First-principles data

TS of the oxidative addition Ir(CH$_{2}$CHCH$_{2}$)(CO)$_{2}$(g) + CH$_{4}$(g) → IrH(CH$_{2}$CHCH$_{2}$)(CH$_{3}$)(CO)$_{2}$(g), on the singlet potential energy surface | ωB97X-D3(BJ) | length of the breaking C–H bond 1.45 Å | MBO(C–H) for the breaking bond 0.46 | r_Ir–C (forming bond) 2.30 Å | Mayer's bond order for the nascent iridium-carbon bond 0.47 | r_Ir–H (forming bond) 1.64 Å | Mayer's bond order for the nascent iridium-hydrogen bond 0.52
transition state of the gas-phase oxidative addition Mo(EtCp)2 + CH4 → MoH(EtCp)2(CH3), on the singlet potential energy surface | ωB97X-D3(BJ) | length of the breaking C–H bond 1.38 Å | MBO(C–H) for the breaking bond 0.41 | r_Mo–C (forming bond) 2.38 Å | Mayer's bond order for the nascent molybdenum-carbon bond 0.58 | r_Mo–H (forming bond) 1.72 Å | Mayer's bond order for the nascent molybdenum-hydrogen bond 0.50
reactant complex of the gas-phase abstraction Rh(Me-amd)(CO)2 + Cl → Rh(CH3NC(CH3)NCH2)(CO)2 + HCl, doublet; Me-amd: N,N'-dimethylacetamidinate | ωB97X-D3(BJ) | scissile C–H bond distance 1.10 Å | Mayer bond order for the carbon–hydrogen bond that undergoes cleavage in the reaction 0.95 | Cl–H distance (bond formed in the reaction) 3.09 Å | Mayer bond index of the Cl-H bond that the reaction creates 0.00
reactant complex of the gas-phase abstraction Co(Me-amd)2 + H → Co(CH3NC(CH2)NCH3)(Me-amd) + H2, quintet; Me-amd: N,N'-dimethylacetamidinate | ωB97X-D3(BJ) | scissile C–H bond distance 1.10 Å | Mayer bond order for the carbon–hydrogen bond that undergoes cleavage in the reaction 0.94 | H–H distance (bond formed in the reaction) 5.03 Å | bond order (Mayer) of the H-H bond created by the reaction 0.00
the gas-phase abstraction SiH(CH3)3 + Br → SiH(CH2)(CH3)2 + HBr | ωB97X-D3(BJ) | distance between the C and H atoms of the reacting bond in the first reactant 1.10 Å | Mayer's bond order for the reacting carbon-hydrogen bond in the first-listed reactant 0.93 | Hirshfeld charge q(C) at the first reactant's reaction site -0.24 e
reactant complex of the gas-phase abstraction Rh(MeCp)(chd) + H → Rh(cyclo[CH2CHCHCHCHCH])(MeCp) + H2, doublet; chd: 1,3-cyclohexadiene | ωB97X-D3(BJ) | scissile C–H bond distance 1.10 Å | Mayer bond order for the carbon–hydrogen bond that undergoes cleavage in the reaction 0.92 | H–H distance (bond formed in the reaction) 2.20 Å | bond order (Mayer) of the H-H bond created by the reaction 0.00
reactant complex of the gas-phase abstraction Co(tmeda)Cl2 + Cl → Co(CH3N(CH2)CH2CH2N(CH3)CH3)Cl2 + HCl, triplet; tmeda: tetramethylethylenediamine | ωB97X-D3(BJ) | scissile C–H bond distance 1.09 Å | Mayer bond order for the carbon–hydrogen bond that undergoes cleavage in the reaction 0.94 | Cl–H distance (bond formed in the reaction) 2.52 Å | Mayer bond index of the Cl-H bond that the reaction creates 0.03
gas-phase abstraction Sc(acac)3 + CH3 → Sc(CH3C(O)CHC(CH2)O)(acac)2 + CH4, acac: acetylacetonate | ωB97X-D3(BJ) | distance between the C and H atoms of the reacting bond in the first reactant 1.10 Å | Mayer's bond order for the reacting carbon-hydrogen bond in the first-listed reactant 0.95 | Sc Hirshfeld charge (first reactant) 0.54 e | Hirshfeld charge q(C) at the first reactant's reaction site -0.11 e
gas-phase reaction of Ru(C$_{6}$H$_{6}$) with CH$_{4}$ giving the oxidative-addition product RuH(C$_{6}$H$_{6}$)(CH$_{3}$) | ωB97X-D3(BJ) | carbon–hydrogen distance across the broken bond in the product 2.37 Å | MBO of the broken C–H bond in the product 0.05 | distance between the newly bonded Ru and C atoms in the product 2.05 Å | Mayer's bond order for the new ruthenium-carbon bond in the reaction product 0.99 | distance between the newly bonded Ru and H atoms in the product 1.60 Å | Mayer's bond order for the new ruthenium-hydrogen bond in the reaction product 0.89
the gas-phase abstraction Rh(EtCp)(CO)2 + Br → Rh(cyclo[C(CHCH3)CHCHCHCH])(CO)2 + HBr | ωB97X-D3(BJ) | distance between the C and H atoms of the reacting bond in the first reactant 1.10 Å | Mayer's bond order for the reacting carbon-hydrogen bond in the first-listed reactant 0.94 | Rh Hirshfeld charge (first reactant) 0.21 e | Hirshfeld charge q(C) at the first reactant's reaction site -0.07 e
gas-phase oxidative addition Ru(cymene) + CH4 → RuH(cymene)(CH3), cymene: p-cymene | ωB97X-D3(BJ) | C–H bond length (reacting bond, second reactant) 1.10 Å | second-reactant Mayer bond order for the C–H bond that undergoes reaction 1.00 | q$_{Hirshfeld}$(C) in reactant 2 -0.17 e
transition state of the gas-phase abstraction Ir(EtCp)(CO)2 + NH2 → Ir(cyclo[C(CHCH3)CHCHCHCH])(CO)2 + NH3, doublet pathway | ωB97X-D3(BJ) | length of the breaking C–H bond 1.27 Å | MBO(C–H) for the breaking bond 0.59 | r_N–H (forming bond) 1.33 Å | Mayer's bond order for the nascent nitrogen-hydrogen bond 0.47